Be3 Cu1 Na2 P3 in #187 by r2SCAN+rVV10 → mean atomic volume 15.7 Å^3/atom
Fe1 K2 Mn3 Sb4 in #67 by r²SCAN → maximum local moment m_max 4.11 Bohr magnetons, magnetization 0.00 T, absolute value of the spin polarization at EF 0.0 %, FM stabilisation energy against the most favourable competing order -168.1 meV per magnetic atom